Computed values

| Compound | Symmetry | Case | Theory | Result |
|---|---|---|---|---|
| thortveitite (scandium disilicate) | - | - | DFT-PBEsol | static εr 10 |
| NO3Zr6 | #148 | - | DFT-PBEsol | E_f -2.1 eV per atom |
| C7H5As | #7 | - | r2SCAN+D3(BJ) | calculated density 1.703 g cm⁻³; mean nearest-neighbour (NN) spacing 1.173 Å; cell parameter a 3.943 Å; b 5.674 Å; c-axis lattice parameter 14.35 Å; cell angle beta (conventional cell) 94.83 degrees |
| Al3InN4 | #6 | (001) biaxial strain, ε = +1% | DFT-PBEsol | elastic strain energy 2.384 meV/atom; avg. in-plane stress (+ = tension) 3.395 GPa |
| LiMg2AlSe4 | I-4 | - | DFT (r2SCAN) | V/N 25 Å³/atom |
| MnAl2Ga | P63/mmc | spins parallel | DFT (LDA) | magnetic moment 0.2 μB per atom |
| CaI4Tl2 | #12 | - | PET-MAD-S 1.6 (machine-learned potential) | GH 7.12 GPa; isotropic Young's modulus in the Voigt–Reuss–Hill (VRH) scheme 17.44 GPa; Poisson's ratio from the Hill-averaged bulk and shear moduli 0.225; polycrystalline P-wave velocity 1.931 km/s; S-wave velocity of the polycrystalline material 1.151 km/s; elastic Debye temperature θD 109.0 K |
| Mg3Y4Sn | R-3m | - | MS-PBEl | E_f -0.3 eV per atom |
| Al3Co3Cu | #160 | - | hybrid DFT (HSE06) | magnetic moment 0.7 μB per atom |
| L11 CuPt | - | (10-10) biaxial strain, ε = +0.8% | DFT-PBEsol | density of states within about 0.2 eV of the Fermi energy 0.422 states/eV per atom; Fermi-surface average of vF 7.449 10⁵ m/s; elastic strain energy 1.851 meV/atom; avg. in-plane stress (+ = tension) 2.920 GPa |
| Co2NiPt | #123 | - | PBEsol+DMFT | max. long-lived d moment (PM state) 1.194 μB; largest instantaneous d-shell magnetic moment 1.748 μB; effective mass enhancement 2.894 |
| Hf4Se | #221 | - | SCAN+rVV10 | E_f 0.0 eV per atom |
| CdNa6Sn2 | #12 | under an applied pressure of 6 GPa | revTPSS | V/N 23 Å³/atom |
| Al4S2SiSn | #82 | - | mBEEF | calculated Eg^dir 1.693 eV |
| AlC2HfNb2 | #194 | - | SOGGA | E_f -0.7 eV per atom |
| CaMn2P2 | I4/mmm | - | DFT-PBEsol | magnetic moment 0.4 μB per atom |